Computed values

1. Hf₃Co₂In₃ (Cmcm): r2SCAN meta-GGA cell volume per atom 19.4 Å3/atom
2. La3Pd4As4 (Immm): r2SCAN meta-GGA cell volume per atom 21.3 Å3/atom